Computed values

[ωB97M-V//r2SCAN+rVV10] methylated a-SiO2 (SiOCH model) with 2.8 Si-CH3 and 1.4 OH per nm², reaction [CHO2]* + Ru(tmm)(CO)3 → [CHO2]Ru(tmm)(CO)2* + CO (Ru(tmm)(CO)3 = tricarbonyl(trimethylenemethane)ruthenium) at a full inhibitor layer of HCOOH (bound by HCOOH + OH* → CHO2* + H2O; 1.4 per nm²), less one molecule per cell,, 1.45 nm² cell (remark: not checked against measurements; one patch of a glass that a learned potential made; the slab may have a lower form): reaction energy (from the separated reactants to the adsorbed products) = 0.66 eV, reaction energy (from the separated reactants to the separated products) = 0.91 eV
[optB88-vdW on rev-vdW-DF2 geometries] bare Ru(0001), ordered monolayer of the sulfonic acid C8H18O3S (R-SO3H → RSO3* + ½ H2, R = octyl), 4.54 molecules per nm², 2 per cell (remark: not checked against measurements; noisy by about 0.05 eV): work function of the uncoated surface = 5.32 eV
[rev-vdW-DF2//r2SCAN+rVV10] amorphous InGaZnO4 with 6.9 OH/nm², reaction HfCl4 → HfCl3* + Cl* at a full inhibitor layer of aniline (bound by aniline + OH* → C6H6N* + H2O; 4.3 per nm²), less one molecule per cell,, 1.16 nm² cell (remark: not checked against measurements; one patch of a glass that a learned potential made; the slab has a lower form): reaction energy (from the separated reactants to the adsorbed products) = -0.87 eV
[r²SCAN] m-hafnium dioxide, O monovacancy adjacent to a Si substitutional on Hf, charge -2, on the O site with 3 Hf at 2.04 to 2.14 Å, atom: Si with 2 O at 1.76 to 1.79 Å and 1 Hf at 2.81 Å, part of the defect: Bader charge of Si (ground state) = 0.99 e
[HSE06-D3//r2SCAN+rVV10] tricarbonyl(2,3-dimethylbutadiene)ruthenium adsorbed on Si(100)-(2×1), with one OH and one H on each dimer, and every OH on the same side of the row, coverage 0.85 per nm², intact (remark: not checked against measurements): adsorption energy (negative if bound) = -0.73 eV